First-principles data

BeZn2P2 (space group P42/nmc) by r2SCAN+rVV10 → E_form -0.21 eV per atom
RaSr2TeO6 (space group Imm2) by r2SCAN → crystal density 6.48 g/cc, E_coh per atom 4.92 eV per atom